According to r²SCAN-D4//ωB97X-D3(BJ), the insertion Si(CH<sub>3</sub>)<sub>4</sub>(g) + GeH<sub>2</sub>(g) → CH<sub>3</sub>GeH<sub>2</sub>Si(CH<sub>3</sub>)<sub>2</sub>CH<sub>3</sub>(g) (remark: the same calculation in ωB97M-V missed its lab check on activation energies) has an activation enthalpy ΔH‡ at 298 K for the singlet pathway from isolated reactants of 42.8 kJ mol⁻¹.

According to PW6B95-D3(BJ)//ωB97X-D3(BJ), the silylation Ru(CH<sub>2</sub>CHCH<sub>2</sub>)<sub>2</sub>(cod) + SiH<sub>4</sub> = Ru(CH<sub>2</sub>CHCH<sub>2</sub>)(SiH<sub>3</sub>)(cod) + CH<sub>3</sub>CHCH<sub>2</sub>, gas phase (cod: 1,5-cyclooctadiene) (remark: not checked against measurements; part of the path wasn't followed, so the barrier may be higher) has an activation enthalpy ΔH‡ at 298 K for the singlet pathway from isolated reactants of 74.9 kJ mol⁻¹.

According to ωB97M-V//ωB97X-D3(BJ), the gas-phase silylation VCl4 + SiH4 → V(SiH3)Cl3 + HCl (remark: not checked against measurements) has a Δ‡H at 298 K (doublet PES, referenced to separated reactants) of 155.2 kJ mol⁻¹.

According to CCSD(T)//ωB97X-D3(BJ), the gas-phase ligand exchange SiH2ClCH3 + AlH3 → SiH3Cl + AlH2(CH3) (remark: not checked against measurements) has an activation enthalpy ΔH‡ at 298 K for the singlet pathway from isolated reactants of 81.3 kJ mol⁻¹.

According to PBE0-D3(BJ)//ωB97X-D3(BJ), the abstraction reaction SiH(CH<sub>3</sub>)<sub>3</sub> + NH<sub>2</sub> → SiH(CH<sub>2</sub>)(CH<sub>3</sub>)<sub>2</sub> + NH<sub>3</sub> in the gas phase (remark: the same calculation in ωB97M-V missed its lab check on activation energies) has a Δ‡H at 298 K (doublet PES, referenced to separated reactants) of 17.0 kJ mol⁻¹.